First-principles data

Ag1 Cu1 La1 Zn3 in P-6m2 by PET-MAD-S 1.6 (machine-learned potential) → Voigt–Reuss–Hill shear modulus 37.12 GPa, Young's modulus (Voigt–Reuss–Hill average) 97.26 GPa, C11 127.3 GPa, C12 59.70 GPa, C13 64.73 GPa, C33 136.2 GPa
As3 B7 N4 in I-4m2 by r2SCAN → frequency of the lowest Γ-point optical mode (negative values denote imaginary frequencies) 125.5 cm^-1, orientation-averaged phonon thermal conductivity at room temperature 46.72 W m⁻¹ K⁻¹, κ_L perpendicular to c at room temperature 61.58 W m⁻¹ K⁻¹, isotopically pure lattice thermal conductivity κ_pure at room temperature, averaged over x, y and z 47.78 W m⁻¹ K⁻¹